Computed values

compound & space group & measured & functional & remark & calculated energy gap [eV] \\
\hline
Rb22Zn5As10O & P-1 & - & HSE & - & 1.21 \\
KSbO3-type potassium bismuthate & - & KBiO3 (phase not stated): band gap = 2.04 eV & HSE & - & 2.08 \\
AuInS2 & R-3m, #166 & - & r²SCAN & - & 0.00 \\
Bi3B4Br5 & P1 & - & r2SCAN+rVV10 & - & 1.34 \\
BiMg3Al5Te9 & P1, #1 & - & HSE & - & 2.53 \\
HgAu7TcSb7F48 & P1, #1 & - & HSE & - & 2.21 \\
HfSnO3 & P21/c, #14 & - & HSE & - & 2.94 \\
YAlBr6 & P-1, #2 & - & HSE & - & 4.34 \\
CuNbMoO6 & P21 & - & HSE & - & 1.56 \\
Ti4VN5 & I4/m, #87 & - & r²SCAN & - & 0.00 \\
KAs & P212121, #19 & - & HSE & - & 1.33 \\
TlCuZn6Be6S14 & R3, #146 & - & an optimally tuned hybrid with spin-orbit coupling & - & 2.65 \\
KVO2(OH)2 & P212121 & - & r²SCAN & - & 3.98 \\
YIrW3Se12 & P312, #149 & - & HSE06+D3 & - & 1.38 \\
Ti4B2O11 & P2/c, #13 & - & r²SCAN & - & 2.52 \\
La3Al2O7 & I4/mmm & - & r²SCAN & - & 0.00 \\
LiVO2(OH)2 & C2/c & - & HSE & - & 4.54 \\
Ga2Sn2S5 & Pna21, #33 & Ga2Sn2S5 (orthorhombic): band gap = 2.14 eV & HSE & - & 2.33 \\
Mg2ScTaO6 & R3, #146 & - & HSE & - & 6.15 \\
PbHf7O16 & P1, #1 & - & HSE & - & 3.83 \\
Dy5Al3O12 & Ia-3d, #230 & - & HSE & 4f levels left out & 5.45 \\
LiMgOF & P4/mmm, #123 & - & HSEsol & - & 7.36 \\
Fe4Co3Ru & R-3m, #166 & - & r²SCAN & - & 0.00 \\
Cr23RuO72 & Pm, #6 & - & HSE & - & 2.15 \\
CuGaGe2P4 & Pc, #7 & - & HSE & - & 1.27 \\
ZrSnN2 & P2/m, #10 & - & HSE & - & 1.51 \\
Ba2Cu5Si2 & C2/m & - & r²SCAN & - & 0.00 \\
pyrochlore Er2Pt2O7 & - & - & HSE & 4f levels left out & 3.23 \\
RbSiH2F3 & R3m, #160 & - & HSE & - & 7.82 \\
Y2Mg7OsAu8Sn9 & Imm2, #44 & - & GGA-PBEsol & - & 0.00 \\
GdCuHg6Cd8Te8Se8 & Pm & - & HSE & - & 0.63 \\
K5Cr8S16 & R-3m, #166 & - & r²SCAN & - & 0.00 \\